Simulation summary

ordered In0.75Al0.25N(11-20) (P3m1, #156), t_film = 8.6 Å by CHGNet 0.3.0 (machine-learned potential) => surface energy 0.68 J m-2
Au3In (Pmmn), (001) surface, 10.2 Å film by PET-OMAD-S (machine-learned potential) => surface energy 0.65 J m-2
Mo2NbCN2(11-20) (P3m1, #156), t_film = 8.8 Å by DFT-PBE => surface energy 2.52 J m-2
CuNiCo(11-20) (P3m1, #156), t_film = 6.2 Å by DFT-PBEsol => surface energy 2.50 J m-2
MgCaO2 (R-3m), (10-10) surface, 5.5 Å film by DFT-PBE (remark: doubtful: it includes the strain energy of another functional's geometry) => surface energy 2.03 J m-2
Ta2O5(010) (Pmmn, #59), t_film = 6.5 Å by DFT-r2SCAN => surface energy 0.83 J m-2
TaNbCN (Cm), (010) surface, 9.0 Å film by DFT-PBE => surface energy 2.70 J m-2
TiO2-B(100), t_film = 17.5 Å by PBE+U (remark: doubtful: it includes the strain energy of another functional's geometry) => surface energy 1.33 J m-2 [observed: TiO2 (rutile, P42/mnm): mean surface energy 2.2 J/m² (anhydrous surface)]
TiSi(010) (Cmmm, #65), t_film = 16.4 Å by DFT (LDA) => surface energy 1.49 J m-2
gamma-SnF2 (P41212), (001) surface, 10.2 Å film by LAK (remark: doubtful: it includes the strain energy of another functional's geometry) => surface energy 0.21 J m-2
Sn8AuPd(010) (C222, #21), t_film = 17.3 Å by PET-OMat-S (machine-learned potential) => surface energy 0.30 J m-2
PdNi (C2/m), (100) surface, 13.0 Å film by DFT-PBE => surface energy 1.53 J m-2
Sc2InN3 (P-3m1), (10-10) surface, 11.2 Å film by DFT-PBEsol => surface energy 2.91 J m-2
Ti2FeS4(001) (C2/m, #12), t_film = 15.2 Å by MACE-MPA-0 (machine-learned potential) => surface energy 1.28 J m-2
CuCa2(010) (Pnma, #62), t_film = 4.1 Å by PET-OMat-S (machine-learned potential) => surface energy 0.61 J m-2
TiAl2(111) (Fm-3m, #225), t_film = 10.7 Å by EAM (force field) (remark: doubtful: the cells may differ in a second way, such as a distortion that only some of them made, so their differences needn't come from the stated change) => surface energy -0.65 J m-2